Calculated properties

BaRu2O8 [C2/m], (110) surface, 4.7 Å film by MACE-MPA-0 (machine-learned potential) => surface energy 0.0 J/m^2
Al3Ni2Mn [P4/mmm], (110) face, 4.0 Å thick film by hybrid DFT (HSE06) (remark: doubtful: it includes the strain energy of another functional's geometry) => surface energy 1.5 J/m^2
VCoO4 [C2/m], (001) face, 5.9 Å thick film by DFT-PBEsol (remark: doubtful) => surface energy 0.8 J/m^2
Sc4AsS3 [I4/mmm], (100) face, 5.2 Å thick film by PET-OMAD-S (machine-learned potential) => surface energy 0.7 J/m^2
PdNa2Se2 [Cmc2_1], (100) face, 7.4 Å thick film by DFT-PBEsol => surface energy 0.9 J/m^2
NaCsPo [P4/nmm], (100) face, 10.7 Å thick film by HSEsol (remark: doubtful: it includes the strain energy of another functional's geometry) => surface energy 0.3 J/m^2
HfTaC2 [P4/nmm], (101) surface, 9.0 Å film by DFT-PBEsol => surface energy 4.0 J/m^2
InNi2Lu2 [P4/mbm], (100) face, 3.6 Å thick film by r²SCAN+SOC (remark: doubtful: it includes the strain energy of another functional's geometry) => surface energy 1.5 J/m^2
Ga2CaSiN4 [I-42m], (100) face, 9.8 Å thick film by DFT (r2SCAN) => surface energy 2.3 J/m^2
ZnTe [P6422], (11-20) surface, 11.4 Å film by hybrid DFT (HSE06) => surface energy 0.3 J/m^2; vs observed: ZnTe (F-43m): surface energy 0.56 J/m² ((110) face, fracture energy, fracture experiments)
AlCoHf [P-62m], (10-10) face, 5.9 Å thick film by DFT (r2SCAN) => surface energy 2.4 J/m^2
Al2FeMn [I-4m2], (100) face, 7.2 Å thick film by hybrid DFT (HSE06) (remark: doubtful: it includes the strain energy of another functional's geometry) => surface energy 1.6 J/m^2
CoAsS [Pca2_1], (010) face, 5.5 Å thick film by hybrid DFT (HSE06) => surface energy 1.4 J/m^2
Mg4Sr [I4/m], (110) face, 10.2 Å thick film by DFT (r2SCAN) => surface energy 0.7 J/m^2
perovskite CrGdO3, (100) face, 11.0 Å thick film by rigid-ion Morse (force field) (remark: not the ground state) => surface energy 1.9 J/m^2
AlIn2As2Sb [I-4m2], (100) face, 4.3 Å thick film by DFT (r2SCAN) => surface energy 0.5 J/m^2
BiPbCsCl6 [P312], (11-20) face, 14.6 Å thick film by DFT (r2SCAN) => surface energy 0.1 J/m^2
TiMo8 [C2/m], (100) surface, 6.0 Å film by SG4 (remark: doubtful: it includes the strain energy of another functional's geometry) => surface energy 3.6 J/m^2
V2MgSe4 [C2/m], (010) face, 5.1 Å thick film by rMS-RPBEl (remark: doubtful: it includes the strain energy of another functional's geometry) => surface energy 0.2 J/m^2
Sc6SeS5 [C2/m], (010) surface, 5.5 Å film by DFT (r2SCAN) => surface energy 1.2 J/m^2
SnGaIr2Ba [P4/nmm], (100) face, 6.6 Å thick film by r²SCAN+SOC (remark: doubtful: it includes the strain energy of another functional's geometry) => surface energy 1.0 J/m^2
AuPd3Cr [C2/c], (001) face, 9.0 Å thick film by DFT-PBEsol (remark: not the ground state) => surface energy 1.5 J/m^2
TaMoVO6 [P-42_1m], (101) face, 8.3 Å thick film by DFT-PBEsol => surface energy 1.7 J/m^2
MnInI3 [C2/m], (001) face, 10.6 Å thick film by DFT-PBEsol (remark: not the ground state) => surface energy 0.0 J/m^2